DFT results

| Compound | Space group | Theory | ⟨dNN⟩ (P site, 6-fold coordination) [Å] |
|---|---|---|---|
| In2GaAsP2 | No. 8 | r²SCAN | 2.780 |
| BaAgPSe3 | No. 11 | r²SCAN | 2.753 |
| CoPS4 | No. 12 | r²SCAN+rVV10 | 2.256 |
| PTeS | No. 12 | PBEsol | 2.649 |
| Y4PNS2 | P2/m | r²SCAN | 2.697 |